Calculations on a Gd/AlGaAs2(001) stack with r2SCAN yield an interfacial energy of -2.83 J/m^2.
Calculations on V on GaP(110) with r2SCAN yield an interfacial energy of -0.00524 J/m^2.